C15 ZrMo2 (Fd-3m), neutral point defect Zr_Mo, 24-atom cell, Zr-rich by LAK (remark: doubtful) → formation energy 0.65 eV
ordered Mg0.25Cd0.75S0.75Te0.25 (Cm), neutral point defect V_Cd (site 4 of 6), 32-atom cell, from the pure elements by PBEsol → formation energy 2.27 eV
intermetallic Nb2Cu3Al (P6_3/mmc), neutral point defect Cu_Al, 36-atom cell, from the pure elements by r2SCAN → formation energy 1.36 eV
Cu2ZnI4 (copper zinc iodide) (P-42m), neutral point defect V_Zn, 28-atom cell, from the pure elements by r2SCAN → formation energy 1.86 eV
intermetallic SrAu10Zn2 (P-1), neutral point defect V_Au (site 3 of 6), 26-atom cell, from the pure elements by PET-OMat-S (machine-learned potential) → formation energy 0.59 eV
intermetallic ZrZn3 (P6_3/mmc), neutral point defect Zn_Zr, 24-atom cell, Zn-rich by r2SCAN → formation energy 0.93 eV
intermetallic Ir2CoGa4 (R-3m), neutral point defect Co_Ga (13-fold site), 28-atom cell, from the pure elements by r2SCAN → formation energy 0.37 eV
intermetallic IrPt3 (Pm-3m), neutral point defect Ir_Pt, 32-atom cell, Ir-rich by r2SCAN → formation energy 0.19 eV
intermetallic Mg3ScPt12 (P4/mmm), neutral point defect V_Pt (site 3 of 5), 32-atom cell, from the pure elements by HSE06 (remark: doubtful: it includes the strain energy of another functional's geometry) → formation energy 2.09 eV
ScPt5P (scandium platinum phosphide) (P4/mmm), neutral point defect Sc_Pt (11-fold site), 28-atom cell, from the pure elements by HSE06 (remark: doubtful: it includes the strain energy of another functional's geometry) → formation energy -0.25 eV
intermetallic MgPt3 (Pm-3m), neutral point defect V_Pt, 32-atom cell, Pt-rich by mBEEF (remark: doubtful: it includes the strain energy of another functional's geometry) → formation energy 2.24 eV
SiC (Amm2), neutral point defect V_C (next to 4 Si), 48-atom cell, C-rich by PBEsol → formation energy 1.48 eV
TaWSSe3 (P3m1), neutral point defect V_Ta (next to 6 Se), 36-atom cell, from the pure elements by optB88-vdW (remark: doubtful: it includes the strain energy of another functional's geometry) → formation energy 3.84 eV
CsMg4SbBi2 (P4/mmm), neutral point defect Bi_i, 32-atom cell, from the pure elements by PET-OMat-S (machine-learned potential) → formation energy 1.88 eV
tavorite LiFeSO4F (P-1), neutral Li vacancy, 32-atom cell, from the pure elements by WC (remark: doubtful: it includes the strain energy of another functional's geometry) → formation energy 2.32 eV
Y2Sc3InN6 (Pmm2), neutral Sc interstitial, 24-atom cell, from the pure elements by optB88-vdW (remark: doubtful: it includes the strain energy of another functional's geometry) → formation energy 4.37 eV
YPd5Te (yttrium palladium telluride) (P4/mmm), neutral point defect V_Y, 28-atom cell, from the pure elements by SevenNet-l3i5 (machine-learned potential) → formation energy 4.38 eV
IrRhZnSi (iridium rhodium zinc silicide) (F-43m), neutral point defect Si_Ir, 64-atom cell, from the pure elements by r2SCAN (remark: doubtful) → formation energy 2.87 eV
intermetallic NbMo5PtAg (Pmm2), neutral point defect Mo_Nb, 32-atom cell, from the pure elements by PET-MAD-S 1.6 (machine-learned potential) → formation energy 0.46 eV
Zr7C2N5 (P-1), neutral point defect N_C, 28-atom cell, from the pure elements by PBEsol → formation energy -1.88 eV
intermetallic Ti3TaAl8 (Amm2), neutral point defect V_Ti (site 2 of 3), 36-atom cell, from the pure elements by r2SCAN → formation energy 2.32 eV
TaRhZn2 (P4mm), neutral Ta vacancy, 32-atom cell, from the pure elements by HSE06 (remark: doubtful: it includes the strain energy of another functional's geometry) → formation energy 2.36 eV
ordered Ga3.5Al0.5N3P (Pm), neutral point defect Al_Ga (site 5 of 5), 32-atom cell, from the pure elements by HSE06 (remark: doubtful: it includes the strain energy of another functional's geometry) → formation energy -1.42 eV
Cd4Al6O12S (I-43m), neutral point defect He_i, 46-atom cell, from the pure elements by HSE06 (remark: doubtful: it includes the strain energy of another functional's geometry) → formation energy 0.40 eV
CaMg2PAs (P3m1), neutral point defect V_Ca, 45-atom cell, from the pure elements by r2SCAN+D4 (remark: doubtful: it includes the strain energy of another functional's geometry) → formation energy 5.66 eV
Mg2PdAu4Zn (P4/mmm), neutral Pd-on-Au antisite, 32-atom cell, from the pure elements by PBEsol (remark: doubtful) → formation energy -0.30 eV
ordered PtS0.4Se0.6Te (P3m1), neutral point defect Se_Pt (site 2 of 5), 60-atom cell, from the pure elements by r2SCAN+D3(BJ) → formation energy 1.81 eV
Co7Ge2Si2 (P-6m2), neutral point defect Ge_i, 33-atom cell, from the pure elements by PBEsol → formation energy -0.88 eV
ScBiO3 (scandium bismuth oxide) (P-1), neutral point defect V_O (next to 1 Bi and 1 Sc), 30-atom cell, from the pure elements by r2SCAN → formation energy 3.66 eV
Pb2CdSSe2 (Imm2), neutral point defect Se_S, 30-atom cell, from the pure elements by LDA (remark: doubtful: it includes the strain energy of another functional's geometry) → formation energy 0.07 eV
Ga3NAs2 (C222_1), neutral point defect V_Ga (next to 1 N), 24-atom cell, from the pure elements by PET-OMat-S (machine-learned potential) → formation energy 2.41 eV
Ba2NiGe (R3m), neutral Ba vacancy (site 2 of 2), 28-atom cell, from the pure elements by HSE06 (remark: doubtful: it includes the strain energy of another functional's geometry) → formation energy 2.31 eV